At the DFT (r2SCAN) level, Fe on Ti's site in tetragonal BaTiO3 [P4mm] (remark: the perfect host is probably unstable at 0 K) shows a distance from the Fe atom to its nearest neighbour, O (charge 0) of 1.85 Å, a displacement of the Fe atom from the lattice site (charge 0) of 0.02 Å, a distance from the Fe atom to its nearest neighbour, O (charge -2) of 2.05 Å and a displacement of the Fe atom from the lattice site (charge -2) of 0.09 Å.
At the DFT (r2SCAN) level, an interstitial iron atom in cuprite (cuprous oxide) shows a distance from the Fe atom to its nearest neighbour, O (charge +2) of 1.85 Å and a distance from the Fe atom to its nearest neighbour, O (charge +1) of 1.86 Å.
According to DD-RSH-CAM, iron at the gallium position in rhombohedral indium gallium zinc oxide (ZnInGaO$_4$) [#160] has a distance from the Fe atom to its nearest neighbour, O (charge +1) of 1.85 Å, a displacement of the Fe atom from the lattice site (charge +1) of 0.25 Å, a distance from the Fe atom to its nearest neighbour, O (charge 0) of 1.93 Å and a displacement of the Fe atom from the lattice site (charge 0) of 0.00 Å.
At the DD-RSH-CAM level, iron at the tungsten position in monoclinic tungsten trioxide (WO$_3$) [#14] (remark: this charge state isn't settled) shows a distance from the Fe atom to its nearest neighbour, O (charge -3) of 1.90 Å, a displacement of the Fe atom from the lattice site (charge -3) of 0.08 Å, a distance from the Fe atom to its nearest neighbour, O (charge -5) of 1.86 Å and a displacement of the Fe atom from the lattice site (charge -5) of 0.12 Å.
According to hybrid DFT (HSE06), iron at the tin position in rutile tin dioxide [#136] (remark: this charge state isn't settled) has a distance from the Fe atom to its nearest neighbour, O (charge -1) of 2.04 Å and a displacement of the Fe atom from the lattice site (charge -1) of 0.00 Å.
According to hybrid DFT (HSE06), iron at the gallium position in alpha-gallium oxide [#167] has a distance from the Fe atom to its nearest neighbour, O (charge +2) of 1.79 Å, a displacement of the Fe atom from the lattice site (charge +2) of 0.13 Å, a distance from the Fe atom to its nearest neighbour, O (charge +1) of 1.83 Å, a displacement of the Fe atom from the lattice site (charge +1) of 0.06 Å, a distance from the Fe atom to its nearest neighbour, O (charge 0) of 1.94 Å and a displacement of the Fe atom from the lattice site (charge 0) of 0.03 Å.